Simulation summary

| compound | symmetry | case | functional | result |
|---|---|---|---|---|
| AsGaInN | R3m | [0001] axis strained uniaxially by +2% | r2SCAN meta-GGA | electronic density of states near the Fermi level (within about 0.2 eV) 0.103 states/eV per atom |
| NbNi2Sc | Pm | - | DFT (PBEsol) | electronic density of states near the Fermi level (within about 0.2 eV) 0.738 states/eV per atom; average band velocity magnitude at EF 2.055 10⁵ m/s |
| D022 tantalum trialuminide | - | - | DFT (PBEsol) | electronic density of states near the Fermi level (within about 0.2 eV) 0.157 states/eV per atom; average band velocity magnitude at EF 3.499 10⁵ m/s |
| AgCuInIr | Pmmm | -1.5% (001) biaxial strain | WC | electronic density of states near the Fermi level (within about 0.2 eV) 0.265 states/eV per atom; average band velocity magnitude at EF 6.817 10⁵ m/s |